r2SCAN-L predicts that LaB$_2$ [P6/mmm] has a density of electronic states g(E) within roughly 0.4 eV on either side of the Fermi level of 0.576 states/eV per atom.
HSE12s predicts that a neutral interstitial H atom (H$_\text{i}$) in GaFeMnCr [F$\bar{4}$3m] (32 atoms per supercell) has a density of electronic states g(E) within roughly 0.4 eV on either side of the Fermi level of 0.463 states/eV per atom.
DFT-PBEsol gives the neutral Ti vacancy (V$_\text{Ti}$) (site 2 of 2) in Ti$_3$Ta$_5$C$_8$ [C222] (32 atoms per supercell) a density of electronic states g(E) within roughly 0.4 eV on either side of the Fermi level of 0.259 states/eV per atom.
BEEF-vdW gives Sc$_6$SbAs$_3$S$_2$ [P$\bar{1}$] a density of electronic states g(E) within roughly 0.4 eV on either side of the Fermi level of 0.357 states/eV per atom.